We ran DFT (r2SCAN) on neutral V_{Pd} (next to 6 Pd and 6 Pt) in PtPd₂ (space group P3̄m1) (24-atom cell) (remark: doubtful) and found that its DOS within ~0.4 eV of E_F is 1.438 states/eV per atom.
We ran DFT (PBEsol) on Te_{As} in Ga₂NAs (space group R3m) (14.3% Te) and found that its DOS within ~0.4 eV of E_F is 0.151 states/eV per atom.
When Ge_{As} in SrPd₂As₂ (space group I4/mmm) (1 in 10) is calculated with DFT (r2SCAN), the DOS within ~0.4 eV of E_F is 0.429 states/eV per atom.
When neutral Al_{Ni} in NiAg₂Al₃ (space group P4/mmm) (24-atom cell) is calculated with DFT (PBE), the DOS within ~0.4 eV of E_F is 0.365 states/eV per atom.
We ran DFT (PBE) on Si2CGe (space group P3m1) and found that its DOS within ~0.4 eV of E_F is 0.183 states/eV per atom.
We ran DFT (r2SCAN) on Ga_{Si} (site 1 of 7) in SnSi₇ (space group P3m1) (1 in 28) and found that its DOS within ~0.4 eV of E_F is 0.083 states/eV per atom.
We ran SCAN on Zr2TiWSi8 (space group C222) and found that its DOS within ~0.4 eV of E_F is 0.290 states/eV per atom.
We ran r²SCAN+D3(BJ) on SnPt₂Se₆ (space group P3̄m1) and found that its DOS within ~0.4 eV of E_F is 0.115 states/eV per atom.
When neutral V_{Hf} (next to 6 C) in Hf₅C₂N₃ (space group C2/m) (30-atom cell) is calculated with DFT (r2SCAN), the DOS within ~0.4 eV of E_F is 0.198 states/eV per atom.
When neutral Oᵢ in TaWMo₂Si₈ (space group Pmmm) (24-atom cell) is calculated with r²SCAN+rVV10, the DOS within ~0.4 eV of E_F is 0.185 states/eV per atom.
We ran DFT (r2SCAN) on neutral V_{Sc} in YScCo₄B₄ (space group P4/mmm) (40-atom cell) and found that its DOS within ~0.4 eV of E_F is 0.394 states/eV per atom.
When Zr_{Hf} (site 2 of 2) in HfTaN₂ (space group Amm2) (16.7% Zr) is calculated with optB86b-vdW, the DOS within ~0.4 eV of E_F is 0.320 states/eV per atom.
When CoNi₂Al₃ (space group Cmmm) is calculated with DFT (PBE), the DOS within ~0.4 eV of E_F is 0.550 states/eV per atom, the spin polarisation in the vicinity of the Fermi level is -2.42 % and the maximum site-projected spin moment is 0.249 μ_B.
We ran DFT (PBEsol) on C substituting for O (4-fold site) in KNb4O5F (space group P4/mmm) (1 in 15) and found that its DOS within ~0.4 eV of E_F is 0.329 states/eV per atom.
We ran DFT (r2SCAN) on neutral V_{N} in HfZrCN (space group P4/mmm) (32-atom cell) and found that its DOS within ~0.4 eV of E_F is 0.232 states/eV per atom.
When PtNi₆ (space group R3̄m) is calculated with DFT (PBEsol), the DOS within ~0.4 eV of E_F is 1.495 states/eV per atom, the spin polarisation in the vicinity of the Fermi level is -64.60 % and the maximum site-projected spin moment is 0.714 μ_B.
We ran DFT (r2SCAN) on In_{Sn} (next to 3 Au and 3 Cu) in Au₃CuSn₄ (space group P3̄m1) (1 in 16) and found that its DOS within ~0.4 eV of E_F is 0.290 states/eV per atom.
We ran rSCAN on Ta₂W₃CN₄ (space group P6̄m2) and found that its DOS within ~0.4 eV of E_F is 0.365 states/eV per atom.
We ran DFT (r2SCAN) on La_{Th} in ThSi₂ (space group I4₁/amd) (25% La) and found that its DOS within ~0.4 eV of E_F is 0.593 states/eV per atom.
When B substituting for N in TiMoN2 (space group P-3m1) (1 in 18) is calculated with DFT (PBE), the DOS within ~0.4 eV of E_F is 0.435 states/eV per atom.
When Ta_{W} in NbWS₄ (space group P6̄m2) (1 in 4) is calculated with rev-vdW-DF2 (remark: doubtful), the DOS within ~0.4 eV of E_F is 0.472 states/eV per atom.
We ran r²SCAN+rVV10 on C_{N} (next to 2 Ta and 4 W) in TaWN₂ (space group Pmm2) (16.7% C) and found that its DOS within ~0.4 eV of E_F is 0.300 states/eV per atom.
When neutral V_{Pt} in L11 PtCu (32-atom cell) is calculated with DFT (PBEsol), the DOS within ~0.4 eV of E_F is 0.547 states/eV per atom.
When neutral V_{Si} (site 4 of 4) in GeSi₄C (space group P3m1) (24-atom cell) is calculated with DFT (PBEsol) (remark: doubtful), the DOS within ~0.4 eV of E_F is 0.241 states/eV per atom.
When TiSn₂S₃Se₃ (space group P3m1) is calculated with rev-vdW-DF2, the DOS within ~0.4 eV of E_F is 0.174 states/eV per atom.
When TaS₄ (space group P4/mcc) is calculated with DFT (PBEsol), the DOS within ~0.4 eV of E_F is 0.229 states/eV per atom.
When Au_{Cu} in NiAs-type SnCu (25% Au) is calculated with DFT-LDA, the DOS within ~0.4 eV of E_F is 0.320 states/eV per atom.
When F_{O} (next to 1 Nb and 2 V) in Nb₂WVO₈ (space group P2/m) (12.5% F) is calculated with DFT (PBEsol) (remark: doubtful: the cell's symmetry or starting geometry may have kept it from a lower structure), the DOS within ~0.4 eV of E_F is 0.450 states/eV per atom, the spin polarisation in the vicinity of the Fermi level is 18.36 %, the M_tot per cell is 1.554 μ_B and the maximum site-projected spin moment is 1.434 μ_B.
We ran PBE+D3(BJ) on Nb_{Ta} in TaWS₂Se₂ (space group P6̄m2) (1 in 4) (remark: doubtful) and found that its DOS within ~0.4 eV of E_F is 0.371 states/eV per atom.
When WMoCuAl₅ (space group P4/mmm) is calculated with DFT-LDA, the DOS within ~0.4 eV of E_F is 0.169 states/eV per atom.
When ZrNbC₂ (space group R3̄m) is calculated with LAK, the DOS within ~0.4 eV of E_F is 0.281 states/eV per atom.
We ran DFT (PBEsol) on neutral V_{Si} (site 2 of 8) in HfTi₂TaSi₈ (space group Pm) (24-atom cell) and found that its DOS within ~0.4 eV of E_F is 0.296 states/eV per atom.